Computed values

With r²SCAN, we obtain for Ga5Al2N5AsP [Cm] a formation energy referenced to the Cm phases of Ga₅Al₂N₅P₂ and Ga₅Al₂N₅As₂ of 2.476 meV per atom.